Computed values

formula; space group; system; method; result; experiment
Sr2MgPd4Si3; P-4m2; neutral Mg-on-Si antisite defect (5-fold site), 40 atoms/cell; HSE06; density of states within about 0.4 eV of the Fermi energy 0.400 states/eV per atom; -
L10 NiFe; -; -; r2SCAN+rVV10; "density of states within about 0.4 eV of the Fermi energy 0.614 states/eV per atom; spin polarisation in the vicinity of the Fermi level -57.99 %; maximum local spin moment 2.962 μB"; Fe0.5Ni0.5 (alloy, Fm-3m): ordered moment 2.6 μB (for Fe, neutron diffraction and magnetometry)
Sc3Ru3ZnGa8; R3m; middle dopant pair; r2SCAN; density of states within about 0.4 eV of the Fermi energy 0.367 states/eV per atom; -
CaRhN; P4/mmm; C substituting for N, 1 in 8; PBEsol; density of states within about 0.4 eV of the Fermi energy 0.458 states/eV per atom; -
RhZn2Ga; P4/mmm; Ag atom occupying a Rh lattice site, 1-in-8 replacement; SG4; density of states within about 0.4 eV of the Fermi energy 0.342 states/eV per atom; -
Ta2Au; Fmmm; Zr atom occupying a Ta lattice site, 5.56% Zr-doped; r2SCAN; density of states within about 0.4 eV of the Fermi energy 0.635 states/eV per atom; -
Mo2VReS8; Cm; N atom occupying a S lattice site (site 6 of 8), 1-in-16 replacement; TASK; density of states within about 0.4 eV of the Fermi energy 0.268 states/eV per atom; -
TiV2NbO8; Pm; -; optB88-vdW; "density of states within about 0.4 eV of the Fermi energy 0.347 states/eV per atom; spin polarisation in the vicinity of the Fermi level 83.87 %; maximum local spin moment 1.271 μB"; -